amorphous gallium-zinc oxide (2:1 Ga:Zn), Ga atom (with a share of the trapped electrons; neighbours O at 1.86, 1.86 and 1.97 Å; nearest metal Ga at 2.57 Å; 1.44 Å from the defect) at an O vacancy (charge 0; the missing O was bonded to 2 Ga and 1 Zn; nearest metals Ga at 1.4 Å, Zn at 1.7 Å, Ga at 1.8 Å, Zn at 3.3 Å and Ga at 3.5 Å)
functional: r2SCAN
remark: not checked against measurements; a learned potential made the glass; with the core hole its sign may differ
initial-state Ga 1s binding-energy shift (relative to its element's mean in the defect-free film): 0.17 eV
initial-state Ga 1s binding-energy shift (relative to the same atom without the defect): 0.31 eV

amorphous In-Ga oxide (In:Ga = 1:5), Ga atom (bonded to 4 O; 3.30 Å from the defect) at an O vacancy (charge 0; the missing O was bonded to 1 In and 2 Ga; nearest metals Ga at 1.6 Å, Ga at 2.1 Å, In at 2.2 Å, Ga at 3.0 Å and Ga at 3.3 Å)
functional: r2SCAN
remark: not checked against measurements; a learned potential made the glass; with the core hole its sign may differ
initial-state Ga 1s binding-energy shift (relative to its element's mean in the defect-free film): 0.24 eV
initial-state Ga 1s binding-energy shift (relative to the same atom without the defect): 0.02 eV

amorphous InGaZnO_x (In/Ga/Zn molar ratio 2/3/1), Ga atom (bonded to 4 O; 3.93 Å from the defect) at an O vacancy with one H 6.0 Å away (charge -1; as H on metal; the missing O was bonded to 1 In and 2 Ga; the metals nearest to the vacant site are In at 2.0 Å, Zn at 2.3 Å, Ga at 2.5 Å, Ga at 3.0 Å and In at 3.1 Å)
functional: r2SCAN
remark: not checked against measurements; a learned potential made the glass; it may ionize in a larger cell; metals trap two of the electrons, and in HSE06 such forms are almost never as stable as charge +1; without the cell's charged background, about 0.2 eV higher per unit of positive charge; with the core hole its sign may differ
initial-state Ga 1s binding-energy shift (relative to its element's mean in the defect-free film): 0.10 eV
initial-state Ga 1s binding-energy shift (relative to the same atom without the defect): 0.17 eV

amorphous InGaZnO_x (In/Ga/Zn molar ratio 1/2/1), Ga atom (with a share of the trapped electrons; neighbours O at 1.87, 1.88 and 1.91 Å; nearest metal Ga at 2.70 Å; 1.58 Å from the defect) at an O vacancy (charge 0; the missing O was bonded to 1 In and 2 Ga; nearest metals Ga at 1.5 Å, Ga at 1.6 Å, In at 2.3 Å, Zn at 2.9 Å and Zn at 2.9 Å)
functional: r2SCAN
remark: not checked against measurements; a learned potential made the glass; with the core hole its sign may differ
initial-state Ga 1s binding-energy shift (relative to its element's mean in the defect-free film): -0.13 eV
initial-state Ga 1s binding-energy shift (relative to the same atom without the defect): 0.19 eV

non-crystalline Ga2O3, Ga atom (bonded to 5 O; 3.57 Å from the defect) at an O vacancy holding one H (charge +1; as H on metal; the missing O was bonded to 3 Ga; nearest metals Ga at 1.6 Å, Ga at 2.8 Å, Ga at 3.0 Å, Ga at 3.1 Å and Ga at 3.3 Å)
functional: r2SCAN
remark: not checked against measurements; a learned potential made the glass; without the cell's charged background, about 0.2 eV higher per unit of positive charge; with the core hole its sign may differ
initial-state Ga 1s binding-energy shift (relative to its element's mean in the defect-free film): -0.28 eV
initial-state Ga 1s binding-energy shift (relative to the same atom without the defect): 0.13 eV

amorphous indium-gallium oxide (2:1 In:Ga), Ga atom (bonded to 5 O; 3.95 Å from the defect) at an O vacancy holding one H (charge +1; as H on metal; the missing O was bonded to 4 In; nearest metals In at 2.2 Å, In at 2.2 Å, In at 2.4 Å, In at 2.6 Å and In at 3.6 Å)
functional: r2SCAN
remark: not checked against measurements; a learned potential made the glass; without the cell's charged background, about 0.2 eV higher per unit of positive charge; with the core hole its sign may differ
initial-state Ga 1s binding-energy shift (relative to its element's mean in the defect-free film): -0.25 eV
initial-state Ga 1s binding-energy shift (relative to the same atom without the defect): 0.03 eV

amorphous InGaZnO_x (In/Ga/Zn molar ratio 3/2/1), Ga atom (bonded to 5 O; 3.41 Å from the defect) at an O vacancy (charge +2; the missing O was bonded to 1 In and 2 Ga; nearest metals In at 1.9 Å, Ga at 2.2 Å, Ga at 2.7 Å, Ga at 3.4 Å and Ga at 3.5 Å)
functional: r2SCAN
remark: not checked against measurements; a learned potential made the glass; includes a lasting rearrangement of the glass; without the cell's charged background, about 0.2 eV higher per unit of positive charge; with the core hole its sign may differ
initial-state Ga 1s binding-energy shift (relative to its element's mean in the defect-free film): -0.04 eV
initial-state Ga 1s binding-energy shift (relative to the same atom without the defect): 0.07 eV

non-crystalline InGaZnO4, Ga atom (bonded to 4 O; 2.92 Å from the defect) at an O vacancy holding one H (charge -1; as H on metal; the missing O was bonded to 1 In, 2 Ga and 1 Zn; nearest metals Zn at 1.9 Å, Ga at 1.9 Å, In at 2.5 Å, Ga at 2.9 Å and Ga at 3.1 Å)
functional: r2SCAN
remark: not checked against measurements; a learned potential made the glass; it may ionize in a larger cell; metals trap two of the electrons, and in HSE06 such forms are almost never as stable as charge +1; includes a lasting rearrangement of the glass; without the cell's charged background, about 0.2 eV higher per unit of positive charge; with the core hole its sign may differ
initial-state Ga 1s binding-energy shift (relative to its element's mean in the defect-free film): 0.09 eV
initial-state Ga 1s binding-energy shift (relative to the same atom without the defect): 0.13 eV